Computed values

Q: What does LDA (VWN) give for alpha-Sn [Fd-3m] (remark: doubtful)?
A: The average DOS within approximately ±0.2 eV of the Fermi level is 0.080 states/eV per atom.